Y4Ag (space group I4/m), Au-for-Ag substitution, 1 of 5 replaced by r2SCAN+SOC → density of states within about 0.4 eV of the Fermi energy 1.247 states/eV per atom
beta-As2Te3 (space group R-3m), sheet, 2 layers by rVV10 → cleavage energy 0.49 J/m²
KLaSiSe4 (space group P21), Bi-for-Si substitution, 1 of 4 replaced by r2SCAN meta-GGA → cell parameter a 7.025 Å, length of lattice vector b 7.170 Å, lattice parameter c 9.052 Å, doped-site bond distance d_avg, averaged over the 4 nearest neighbours 2.684 Å, volumetric strain based on volume per atom 4.026 %
Fe2CoGe (space group F-43m), Cu substituting for Fe (next to 4 Fe and 4 Ge), 6.25% Cu by r2SCAN meta-GGA → density of states within about 0.4 eV of the Fermi energy 0.557 states/eV per atom, DOS spin polarization near E_F -26.93 %, total magnetic moment per cell 44.78 Bohr magnetons, maximum site-projected spin moment 2.851 Bohr magnetons